Calculated properties

crystal	symmetry	case	method	remark	top optical phonon [cm-1]
Mg2GaPN4	Pmn2_1	+0.8% (001) biaxial strain	DFT-PBEsol	without LO-TO splitting	918
intermetallic VPd5	Cmmm	-	PET-OMat-S (machine-learned potential)	without LO-TO splitting	214
intermetallic TaZr3Ga2	Fmm2	-	MACE-MPA-0 (machine-learned potential)	without LO-TO splitting	177
Bi4SSe3Te2	R3m	-	rVV10	without LO-TO splitting	204
MgHg3ZnTe5	R3m	+1.2% uniaxial strain along [11-20]	MACE-MPA-0 (machine-learned potential)	without LO-TO splitting	245
ReSeTe	P3m1	fixed CrSeTe cell	rVV10	without LO-TO splitting	185
α-SnSe	-	+0.8% strain applied along the [100] axis	r2SCAN+rVV10	without LO-TO splitting	193
Ti2S (titanium sulfide)	P6_3/mmc	-	GFN1-xTB (tight binding)	without LO-TO splitting	315
LaPtAs (lanthanum platinum arsenide)	I4_1md	+1.5% (110) biaxial strain	DFT-PBEsol	without LO-TO splitting	228
intermetallic HfAuSn	F-43m	-	DFT (LDA)	without LO-TO splitting	164
O	P3221	-	PET-OMat-S+D3(BJ) (machine-learned potential)	without LO-TO splitting	934
ZnIn2Se4 (zinc indium selenide)	R3m	-	r2SCAN+D3(BJ)	without LO-TO splitting	244
LuScSe2BrCl	Pmm2	-	HSE06+D3	without LO-TO splitting	300
LaAlGa2O6 (lanthanum aluminum gallium oxide)	R-3	-	DFT-r2SCAN	without LO-TO splitting	655
RuNO2F6	Cmmm	at 3 GPa	HSE06+D3(BJ)	without LO-TO splitting	2535
Ga4BSb5	Imm2	-	DFT-PBEsol	without LO-TO splitting	528